Ba₂IrCuO₆ (space group No. 87), +2% biaxial strain in the (100) plane by PBEsol -> mean atomic volume 13 Å^3/atom
Ca₂SnMg₂Se₅ (space group No. 107) by HSE06 -> calculated minimum direct band gap 0.733 eV
CaIr2In2 (space group P21/m) by rMS-RPBEl -> ΔEf -0.2 eV per atom
LaCoGeN (space group P4/nmm) by vdW-DF3-opt2 -> mean atomic volume 16 Å^3/atom
SnCdSe2, sheet by PBEsol -> average distance from each atom to its closest neighbor 2.655 angstrom, vertical height h between the lowest and highest atoms 5.032 angstrom, unit-cell parameter a 4.195 angstrom, avg. NN distance at the Cd site (4 neighbors) 2.634 angstrom
Au₂CdSiSe₃Te (space group No. 8) by HSE03 -> conduction-band effective mass 0.12 m₀
BaTa2As2O11 (space group R-3m), +1.5% shear strain between [1-100] and [11-20] by r²SCAN (remark: doubtful) -> mh* (harmonic average over directions) 1.613 m₀
C₆H₁₂N₂PdS₄ (space group No. 2), -3% biaxial strain in the (100) plane by rVV10 (remark: doubtful) -> conduction-band effective mass 7.79 m₀
TaRhAu (space group I4mm), -3.6% biaxial strain in the (001) plane, other dimensions held by PBEsol -> DOS near EF (about ±0.2 eV) 0.622 states/eV per atom, avg. Fermi velocity vF 3.650 10⁵ m/s, elastic strain energy 79.27 meV per atom, mean in-plane stress σ∥ (positive = tensile) -23.83 GPa
MnFeCoNi (space group No. 119) by LDA -> magnetocrystalline anisotropy energy density (positive for an easy axis) 0.370 MJ/m³, orbital magnetic moment of the most magnetic element 0.040 Bohr magnetons, Hill-averaged Poisson ratio 0.272, polycrystalline longitudinal elastic wave velocity vl 7.021 km/s, aggregate shear-wave velocity VS 3.932 km/s, elastic Debye temperature θD 605.5 K [experiment: MnFeCoNi (Fm-3m): Poisson's ratio = 0.22 (polycrystal)]
In₈N₇Sb (space group No. 115) by PBEsol -> elastic constant C44 57.66 GPa, Hill-averaged Poisson ratio 0.338, Vickers hardness predicted by an empirical model 6.075 GPa, polycrystalline longitudinal elastic wave velocity vl 4.899 km/s, aggregate shear-wave velocity VS 2.423 km/s, elastic Debye temperature θD 313.5 K
ScYSe₃ (space group No. 11) by PBEsol -> avg. NN distance at the Y site (6 neighbors) 2.853 angstrom
Cd₃Mg₃SSe₅ (space group No. 8) by MACE-MPA-0 (machine-learned potential) -> frequency of the lowest Γ-point optical mode (negative values denote imaginary frequencies) 34.40 cm^-1
Rb₂KCu₃P₂ (space group No. 166) by vdW-DF3-opt2 -> conduction-band effective mass 0.45 m₀
TiNbCo₅Pt (space group No. 25) by PET-OMat-S (machine-learned potential) -> mean atomic volume 12 Å^3/atom
Ta3NbW2Ag2 (space group Pmm2), at 12 GPa by AM05 -> DOS near EF (about ±0.2 eV) 0.799 states/eV per atom
zirconium germanate (space group No. 125), +2% biaxial strain in the (001) plane, other dimensions held by GW (G0W0 from r2SCAN) -> calculated minimum direct band gap 5.214 eV
MgScInSiO₆ (space group No. 146) by PBEsol -> calculated electronic band gap 3.3 eV
antiperovskite Ba3SnO (space group Pm-3m) by LDA -> frequency of the lowest Γ-point optical mode (negative values denote imaginary frequencies) 37.51 cm^-1
Sr₃MnN₃ (space group No. 63) by LDA -> magnetic moment per atom 0.0 μB per atom
La₂FeIr₄Sn₃ (space group No. 115), on the lattice of La2FeIr4Ge3 by r²SCAN -> magnetic moment per atom 0.3 μB per atom
Ca₂LuPd₇P₃ (space group No. 119) by MACE-MPA-0 (machine-learned potential) (remark: without LO-TO splitting) -> highest-frequency Γ mode without LO–TO splitting 296 cm^-1
CI₃F₃Ge (space group No. 12) by rVV10 -> mh* (harmonic average over directions) 1.436 m₀
Hf₂ZrTiN₄ (space group No. 12), +1% uniaxial strain along [100] by MACE-MPA-0 (machine-learned potential) -> mean atomic volume 11 Å^3/atom